Formula; Space group; Case; Method; Remark; Result
beta-Si3N4; P63/m; Al on Si's site next to a vacancy of N, charge +1, spin 1/2, on the N site with 3 Si at a mean 1.73 Å, about Cs symmetry, nucleus: N with 3 Si at 1.69 to 1.77 Å, 1.69 Å from the atom with the most spin; r2SCAN on HSE06 geometries; this charge is never the stable one; "¹⁴N nuclear quadrupole coupling constant -1.99 MHz; net spin within the atom's Voronoi cell 0.046 electrons"
the gas-phase dissociative electron attachment e⁻ + AlBrI2 → AlI2 + Br⁻; -; -; r2SCAN-D4//ωB97X-D3(BJ); not checked against measurements; 0 K thermochemical limit for the reaction 0.73 eV
(100)-(2×1) Si₀.₅Ge₀.₅ with one F on each dimer atom; -; etch step F(g) → F (on the site's own Si), with the surface's Ge-Si (the named bond) parted (the first reaction of F• near the Si-Ge dimer bond of (*Ge)2(*GeF)SiF), at a site where one Si atom starts bonded to F at 1.59, Ge at 2.38, Ge at 2.39, Ge at 2.46 Å, 1.22 nm² cell; rev-vdW-DF2//r2SCAN+rVV10; "not checked against measurements; one random arrangement of the alloy"; ΔE_rxn (separated reactants → product) -4.59 eV
Ta (tantalum); Im3̄m; vacancy–gold defect pair (V_Ta–Au_Ta), in the lowest form on its migration path; r2SCAN meta-GGA; the same calculation in PBEsol missed its lab check; relaxation volume -9.9 Å3
electron-impact ion-pair formation from gas-phase Pt(CO)₂ producing Pt(CO)⁻ and CO⁺; -; -; B2GP-PLYP-D3(BJ)//ωB97X-D3(BJ); not checked against measurements; 0 K thermochemical limit for the reaction 14.97 eV
the coincidence interface of B20 CoSi(001) with bcc Ta(110); -; matched at 6:15 surface cells, rotated by 1°, Ta strained by 2.7% and -3.2%; r2SCAN meta-GGA; "an idealized interface; the interface was relaxed in a higher electronic state"; "r_min(Co–Ta) across the interface 2.35 Å; r_min(Si–Ta) across the interface 2.47 Å"
one silicon atom on suspended graphene containing a single carbon vacancy; -; at the transition state for passing through; r2SCAN+rVV10; -; net magnetic moment 0.00 Bohr magnetons
1T-HfS2; P-3m1; Ru on Hf's site, with the pure elements as reservoirs; rev-vdW-DF2 with HSE06 band edges; not checked against measurements; "ΔHf (EF = E_VBM + Eg/2) 4.73 eV; thermodynamically stable charge state at EF = E_VBM + Eg/2 -1 e"